Computed values

Within r2SCAN+D4, AlB2-type uranium diboride is found to have a mean density of states in a window of roughly ±0.4 eV centred on E_F of 0.920 states/eV per atom.
Within PBEsol, V substituting for Cr in Cr2AlB2 (Cmmm) (10% V) is found to have a mean density of states in a window of roughly ±0.4 eV centred on E_F of 0.610 states/eV per atom.
A neutral Au vacancy (site 5 of 5) in MgAu14Al (P4/mmm) (32-atom cell) was studied in r2SCAN+SOC, where its mean density of states in a window of roughly ±0.4 eV centred on E_F equals 0.315 states/eV per atom.
intermetallic AgAl₄ (I4/m, tetragonal) was studied in PBEsol, where its mean density of states in a window of roughly ±0.4 eV centred on E_F equals 0.374 states/eV per atom.
Ta on the Ti site in hafnium titanium molybdenum silicide (HfTiMoSi₆) (P2, monoclinic) (1-in-4 replacement) was studied in r2SCAN+SOC, where its mean density of states in a window of roughly ±0.4 eV centred on E_F equals 0.264 states/eV per atom.
Si substituting for Ge in Co2AlGe (P4/mmm) (1 in 8) was studied in OFR2, where its mean density of states in a window of roughly ±0.4 eV centred on E_F equals 0.518 states/eV per atom.
Zr₇C₂N₅ (C2/m, monoclinic) was studied in r2SCAN+rVV10+SOC, where its mean density of states in a window of roughly ±0.4 eV centred on E_F equals 0.267 states/eV per atom.
The neutral Cu vacancy in intermetallic Sc₄Cu₂ZnAl (R3̄m, rhombohedral) (32-atom supercell) was studied in PBEsol, where its mean density of states in a window of roughly ±0.4 eV centred on E_F equals 0.922 states/eV per atom.